Simulation summary

As measured, TiO2 (P42/mnm) has a highest zone-centre phonon of 826 cm⁻¹ (rutile, B2g, highest Raman-active mode). With DFT-r2SCAN, we obtain for rutile TiO2 (P42/mnm) (remark: without LO-TO splitting) a maximum zone-center phonon frequency (no LO-TO splitting) of 812 cm-1.